DFT results

Be12Pd (I4/mmm), Ag-for-Pd substitution (Ag_Pd), 1 in 4 | r²SCAN+rVV10 | density of electronic states g(E) within roughly 0.4 eV on either side of the Fermi level: 0.173 states/eV per atom
HfSeTe (C2/m), As-for-Se substitution (As_Se), 1 in 12 | r²SCAN+D3(BJ)-ATM | density of electronic states g(E) within roughly 0.4 eV on either side of the Fermi level: 0.162 states/eV per atom
Sn3Ge3Si2 (Pm) | r2SCAN meta-GGA | density of electronic states g(E) within roughly 0.4 eV on either side of the Fermi level: 0.044 states/eV per atom
A15 Mo3Ge, Au-for-Mo substitution (Au_Mo), 1 in 24 | r²SCAN+SOC | density of electronic states g(E) within roughly 0.4 eV on either side of the Fermi level: 0.530 states/eV per atom